When HfSnVS6 (P312) is calculated with r2SCAN+D3(BJ) (remark: doubtful), the density of states within about 0.2 eV of the Fermi level is 0.335 states/eV per atom.
We ran MS2 on Zr2GeC MAX phase (P63/mmc) (biaxial ε∥ = +1.5%, (0001) plane) and found that its density of states within about 0.2 eV of the Fermi level is 0.376 states/eV per atom.
We ran MS0 on Co3Pd (P-6m2) (spins ferromagnetic) and found that its density of states within about 0.2 eV of the Fermi level is 0.676 states/eV per atom, its mean Fermi velocity is 3.925 10⁵ m/s, its spin polarisation near the Fermi level is -50.25 % and its largest spin moment on one atom is 1.948 μB.
When Mn2CoS2O4 (Cm) (under uniaxial strain of +0.8% in the [010] direction) is calculated with rev-vdW-DF2, the density of states within about 0.2 eV of the Fermi level is 0.392 states/eV per atom and the largest spin moment on one atom is 2.771 μB.
We ran r²SCAN on RbZnBi (P4/nmm) (on the lattice of KZnBi) and found that its density of states within about 0.2 eV of the Fermi level is 0.106 states/eV per atom.
We ran AM05 on Nb2MoGe2 (P4/mbm) and found that its density of states within about 0.2 eV of the Fermi level is 0.642 states/eV per atom.
We ran GGA-PBEsol on Ni3Si (Fm-3m) and found that its density of states within about 0.2 eV of the Fermi level is 0.666 states/eV per atom and its mean Fermi velocity is 4.517 10⁵ m/s.
We ran r²SCAN on Pb2CdTe3 (I4/mmm) (fixed Hg2CdTe3 cell) and found that its density of states within about 0.2 eV of the Fermi level is 0.127 states/eV per atom.
When Cs2NbI6 (Fm-3m) (biaxial ε∥ = +2.4%, (110) plane) is calculated with LDA (remark: doubtful: a missing or small moment may come from starting with too little spin, or none), the density of states within about 0.2 eV of the Fermi level is 1.134 states/eV per atom.
We ran rVV10 on Pu2Ni (P-62m) (remark: not the ground state) and found that its density of states within about 0.2 eV of the Fermi level is 3.780 states/eV per atom, its spin polarisation near the Fermi level is 74.77 % and its largest spin moment on one atom is 4.950 μB.
We ran TM on CrAg5 (Cmmm) and found that its density of states within about 0.2 eV of the Fermi level is 0.346 states/eV per atom, its spin polarisation near the Fermi level is -10.91 % and its largest spin moment on one atom is 3.826 μB.
When MgIrSn2 (Cmcm) is calculated with r²SCAN, the density of states within about 0.2 eV of the Fermi level is 0.262 states/eV per atom.
When Sc5AuAg4 (P4/mmm) is calculated with GGA-PBEsol, the density of states within about 0.2 eV of the Fermi level is 0.868 states/eV per atom, the shear modulus (Hill average) is 31.01 GPa, the Young's modulus (Hill average) is 83.95 GPa, the elastic constant C11 is 114.8 GPa, the elastic constant C12 is 87.51 GPa and the elastic constant C13 is 83.94 GPa.
When WMoRu5Ag (Amm2) is calculated with r²SCAN (remark: doubtful: the average over energy may be far from the value at the Fermi level itself, and can even change the other way), the density of states within about 0.2 eV of the Fermi level is 0.744 states/eV per atom.
We ran r²SCAN on CrV2WN4 (P-6m2) (+3% uniaxial strain along [0001], other dimensions held) and found that its density of states within about 0.2 eV of the Fermi level is 0.591 states/eV per atom, its energy relative to the unstrained cell is 20.24 meV/atom and its uniaxial stress, positive in tension is 23.96 GPa.
When PbGe3 (P-4m2) (on the lattice of SnGe3) is calculated with GGA-PBEsol, the density of states within about 0.2 eV of the Fermi level is 0.094 states/eV per atom.
We ran GGA-PBEsol on CrGa3 (I4/mmm) (fixed CrAl3 cell) and found that its density of states within about 0.2 eV of the Fermi level is 0.412 states/eV per atom, its spin polarisation near the Fermi level is 22.25 % and its largest spin moment on one atom is 2.287 μB.
We ran r²SCAN on Ag7Ge (Fm-3m) (fixed Pd7Ge cell) and found that its density of states within about 0.2 eV of the Fermi level is 0.225 states/eV per atom.
When TiPd3 (Pmmn) is calculated with GGA-PBEsol (remark: doubtful: the average over energy may be far from the value at the Fermi level itself, and can even change the other way), the density of states within about 0.2 eV of the Fermi level is 0.475 states/eV per atom.
When Hg3Be2Te5 (R-3m) is calculated with r²SCAN (remark: doubtful: the k-mesh, or the interpolation on it, may be too coarse), the density of states within about 0.2 eV of the Fermi level is 0.526 states/eV per atom.
We ran AM05 on AgMnAuAsTe4 (I-4) and found that its density of states within about 0.2 eV of the Fermi level is 0.291 states/eV per atom, its spin polarisation near the Fermi level is 59.86 % and its largest spin moment on one atom is 3.905 μB.
When Fe5In (Cmmm) is calculated with r²SCAN (remark: doubtful: the average over energy may be far from the value at the Fermi level itself, and can even change the other way), the density of states within about 0.2 eV of the Fermi level is 0.533 states/eV per atom.
When TaWGe (P-62m) is calculated with HSE, the density of states within about 0.2 eV of the Fermi level is 0.231 states/eV per atom.
When Al3Se2 (R-3m) is calculated with MS1, the density of states within about 0.2 eV of the Fermi level is 0.297 states/eV per atom.